Computed values

With GGA-PBE, we obtain for ilmenite-type zinc metasilicate (R3̄, #148) a lowest optical phonon at the zone centre (negative if imaginary) of 131.3 cm⁻¹.
Calculations on Mg₃BeO₄ (I4̄2m, #121) with PET-OMat-S (machine-learned potential) yield a lowest optical phonon at the zone centre (negative if imaginary) of 279.2 cm⁻¹.
Calculations on B2 ruthenium aluminide (Pm3̄m, #221) ((001) biaxial strain, ε = +2%) with MACE-MPA-0 (machine-learned potential) yield a lowest optical phonon at the zone centre (negative if imaginary) of 262.4 cm⁻¹.
Calculations on Al2AsSb (P-4m2) with r²SCAN yield a lowest optical phonon at the zone centre (negative if imaginary) of 86.41 cm⁻¹.
Calculations on ZnHgSeTe (R3m, #160) with GGA-PBE yield a lowest optical phonon at the zone centre (negative if imaginary) of 29.72 cm⁻¹.
With rigid-ion Morse (force field), we obtain for zirconium silicate (Cmmm, #65) (under 3 GPa pressure) a lowest optical phonon at the zone centre (negative if imaginary) of -257.2 cm⁻¹.
Calculations on cubic lanthanum aluminate (Pm3̄m, #221) (ε_biax = +2.4% in the (001) plane, all other strains zero) with GGA-PBEsol yield a lowest optical phonon at the zone centre (negative if imaginary) of 103.3 cm⁻¹.
With PET-OMAD-S (machine-learned potential), we obtain for Hf3Si3N8 (P-6) a lowest optical phonon at the zone centre (negative if imaginary) of -25.05 cm⁻¹.
Calculations on an isolated sheet of tungsten disulfide (biaxial in-plane strain ε = -0.8%) with GFN1-xTB (tight binding) yield a lowest optical phonon at the zone centre (negative if imaginary) of 311.0 cm⁻¹.
With PET-OMat-S (machine-learned potential), we obtain for Sn₂InCuAg₄ (Pm, #6) a lowest optical phonon at the zone centre (negative if imaginary) of 34.42 cm⁻¹.
Calculations on Al₆P₂As₃Sb (Cm, #8) (+1.6% strain applied along the [001] axis) with r²SCAN yield a lowest optical phonon at the zone centre (negative if imaginary) of 81.74 cm⁻¹.
With rigid-ion Morse (force field), we obtain for cubic strontium titanate ((110) biaxial strain, ε = +0.8%) a lowest optical phonon at the zone centre (negative if imaginary) of 160.4 cm⁻¹.
Calculations on cesium tetrachloroplatinate (P4/mmm, #123) with GGA-PBEsol yield a lowest optical phonon at the zone centre (negative if imaginary) of 52.92 cm⁻¹.
With PET-MAD-S 1.6 (machine-learned potential), we obtain for ZnHg₃SeTe₃ (R3m, #160) a lowest optical phonon at the zone centre (negative if imaginary) of 10.40 cm⁻¹.
Calculations on GaInPSb (R3m, #160) (lattice fixed to that of InGaAsSb) with MACE-MPA-0 (machine-learned potential) yield a lowest optical phonon at the zone centre (negative if imaginary) of 51.60 cm⁻¹.
With GGA-PBE, we obtain for cubic gallium nitride ((001) biaxial strain, ε = +3%) a lowest optical phonon at the zone centre (negative if imaginary) of 481.7 cm⁻¹.
With PBE+D3, we obtain for monoclinic indium monoselenide (+1.5% strain applied along the [010] axis) a lowest optical phonon at the zone centre (negative if imaginary) of 49.83 cm⁻¹.
Calculations on ScYN2 (P3m1) with SevenNet-0 (machine-learned potential) yield a lowest optical phonon at the zone centre (negative if imaginary) of 196.4 cm⁻¹.
With MACE-MPA-0 (machine-learned potential), we obtain for Ga₃La (Pm3̄m, #221) a lowest optical phonon at the zone centre (negative if imaginary) of 18.79 cm⁻¹.
With GGA-PBE, we obtain for MoNb (Cmmm, #65) ((100) biaxial strain, ε = +3%) a lowest optical phonon at the zone centre (negative if imaginary) of 177.2 cm⁻¹.
Calculations on a sheet of Sb2Se2Te (-1.5% biaxial strain in its plane) with GGA-PBE yield a lowest optical phonon at the zone centre (negative if imaginary) of 44.90 cm⁻¹.
With CHGNet 0.3.0 (machine-learned potential), we obtain for 2H delafossite copper aluminum oxide (-4.5% strain applied along the [0001] axis) a lowest optical phonon at the zone centre (negative if imaginary) of -36.51 cm⁻¹.
With CHGNet 0.3.0 (machine-learned potential), we obtain for gallium(III) sulfide (R3̄c, #167) a lowest optical phonon at the zone centre (negative if imaginary) of -87.74 cm⁻¹.
With PET-OMAD-S (machine-learned potential), we obtain for In₂PAs (P4̄m2, #115) ([110]–[001] shear strain: +2.4%) a lowest optical phonon at the zone centre (negative if imaginary) of 57.08 cm⁻¹.
With PET-MAD-S 1.6 (machine-learned potential), we obtain for PdK₂C₂ (P3̄m1, #164) (ε = +2.4% along [0001], all other strain components zero) a lowest optical phonon at the zone centre (negative if imaginary) of 60.28 cm⁻¹.
Calculations on rock salt calcium oxide (Fm3̄m, #225) ((001) biaxial strain, ε = +1%) with GGA-PBE yield a lowest optical phonon at the zone centre (negative if imaginary) of 234.8 cm⁻¹ and a mean electronic relative permittivity of 3.779. In experiments on unstrained CaO (Fm-3m), the electronic permittivity is 3.28 (square of refractive index, labelled sodium D line).
Calculations on K2NiF4-type ZrSr₂O₄ with optB88-vdW yield a lowest optical phonon at the zone centre (negative if imaginary) of 78.60 cm⁻¹.
Calculations on SrCd2PAs (P4mm) with PET-OMAD-S (machine-learned potential) yield a lowest optical phonon at the zone centre (negative if imaginary) of 60.39 cm⁻¹.
With PBE+D3(BJ), we obtain for HfSnS₂Se₂ (P2/m, #10) a lowest optical phonon at the zone centre (negative if imaginary) of 40.46 cm⁻¹.
With r²SCAN, we obtain for InYN₂ (P3̄m1, #164) a lowest optical phonon at the zone centre (negative if imaginary) of 63.79 cm⁻¹.
Calculations on Nb₃TaP₄ (R3̄m, #166) with MACE-MPA-0 (machine-learned potential) yield a lowest optical phonon at the zone centre (negative if imaginary) of 61.14 cm⁻¹.
Calculations on Nb4Ga3Al (Pmmm) with MACE-MPA-0 (machine-learned potential) yield a lowest optical phonon at the zone centre (negative if imaginary) of 38.72 cm⁻¹.